[PET-MAD-S 1.6 (machine-learned potential)] BaSbAs in P21/m, no. 11: lowest optical phonon at the zone centre (negative if imaginary) = 46.04 cm⁻¹
[SevenNet-l3i5 (machine-learned potential)] Rb3O4F in I4/mmm, no. 139: lowest optical phonon at the zone centre (negative if imaginary) = 40.66 cm⁻¹
[EAM (force field)] W6Ni7 in R-3m, no. 166: lowest optical phonon at the zone centre (negative if imaginary) = 68.25 cm⁻¹
[GGA-PBEsol] PdNi in C2/m, no. 12: lowest optical phonon at the zone centre (negative if imaginary) = 106.5 cm⁻¹
[PET-OMat-S (machine-learned potential)] Ti6Ni2N in C2/m, no. 12: lowest optical phonon at the zone centre (negative if imaginary) = 101.2 cm⁻¹
[PET-MAD-S 1.6 (machine-learned potential)] SrMg2PtGe in I4mm, no. 107: lowest optical phonon at the zone centre (negative if imaginary) = 89.79 cm⁻¹
[GGA-PBEsol] Sc2ZnAl2 in P4/mbm: lowest optical phonon at the zone centre (negative if imaginary) = 30.56 cm⁻¹
[MACE-MPA-0+D3(BJ) (machine-learned potential)] ordered In0.875Ga0.125Se in Cm, no. 8: lowest optical phonon at the zone centre (negative if imaginary) = 44.84 cm⁻¹
[GGA-PBEsol] SrPdNiAl5 in Imm2, no. 44: lowest optical phonon at the zone centre (negative if imaginary) = 91.96 cm⁻¹
[GGA-PBEsol] CaLa2Pt2 in P4/mbm, no. 127: lowest optical phonon at the zone centre (negative if imaginary) = 53.08 cm⁻¹
[PET-MAD-S 1.6 (machine-learned potential)] NaMg2AlSe4 in I-42m, no. 121: lowest optical phonon at the zone centre (negative if imaginary) = 70.81 cm⁻¹
[GGA-PBEsol] VMo3 in Immm: lowest optical phonon at the zone centre (negative if imaginary) = 188.0 cm⁻¹